Calculations on a Ge atom (in GeH3; bonded to 3 H, and to Ir of the surface) of the adsorbed product of the step GeH4 → GeH3* + H* on bare Ir(111) surface (adsorbed at a surface density of 0.98 × 10¹⁴ per cm²) with r²SCAN+rVV10 (remark: the product may have lower forms) yield a shortest Ge-H bond distance of 1.53 angstrom, a longest Ge-H bond distance of 1.54 angstrom, a r(Ge_ads–Ir_surf) of 2.47 angstrom and a z coordinate relative to the highest non-hydrogen atom of the slab without adsorbate of 2.5 angstrom.

Calculations on a C atom (in a molecule with no bond to the surface; bonded to 3 H and O) of intact adsorbed MeOH on SiO₂ (amorphous, 4.1 surface OH per nm²) (adsorbed at a surface density of 0.69 × 10¹⁴ per cm²) with HSE06 ΔSCF on r²SCAN+rVV10 geometries (remark: its lab check passed, but had no case like this; one small patch, and a learned potential made the glass; the surface is metastable, as it has a lower form) yield a C 1s binding energy (referenced to the vacuum level of the adsorbate-free surface, calibrated to one measured line) of 292.22 eV.